First-principles data

When ScNi₂Al₃ in P6₃/mmc is calculated with r2SCAN, the DOS within ~0.4 eV of EF is 0.383 states/eV per atom.

We ran HSE06 on the Ag₃Zn₄Al₄ (100) surface in P-1 (9.4 Å thin film) and found that its WF is 4.3 eV.